DFT results

According to one-shot HSE06 on r²SCAN+rVV10 orbitals and geometries, a freestanding (210) film of orthorhombic TiO2 (brookite, space group Pbca) with a thickness of 5 cation layers (9.2 x 5.4 x 5.1 Å reference cell for hkl, uncovered surfaces) (remark: this method missed its lab check; the k-mesh can miss a band edge) has a mean bulk-based ionization potential (IP) of the top and bottom surfaces of 8.23 eV.
At the CCSD(T)//ωB97X-D3(BJ) level, the gas-phase dissociation AsEt3 → AsEt2 + C2H5 (remark: not checked against measurements) shows a BDE at 0 K of 2.66 eV.
According to harmonic transition-state theory on RPBE//rev-vdW-DF2, the reaction Ir(acac)(CO)2* → Ir(CH3C(O)CC(CH3)O)(CO)2* + H* on Ir(111) (acac: acetylacetonate) has a log10 of the forward rate coefficient in s⁻¹ at 200 °C of -2.5, a log10 of the forward rate coefficient in s⁻¹ at 300 °C of 0.1, a log10 of the forward rate coefficient in s⁻¹ at 400 °C of 1.9, a base-10 logarithm of the per-site reverse rate constant in s⁻¹ at 300 °C and unit coverages of 2.6 and a log10 of the fraction of gas-phase collisions with the surface that lead to reaction at 300 °C of -10.3.
At the HSE06 on r²SCAN geometries level, tantalum-doped R3m InGaZnO4 with a dopant concentration of 3.1×10²¹ cm⁻³ (25% of the indium sites) (Ga and Zn on separate crystal planes, periodically arranged neutral dopants, cell fixed to the undoped r2SCAN one, spin-orbit interaction omitted) (remark: not checked against measurements) shows a rigid-band E_F − E_CBM of the pure host at equal electron concentration of 2.006 eV and a density of states at the Fermi energy for a rigid-band model of the pristine host with equal electron density of 3.2e+21 per eV per cm³.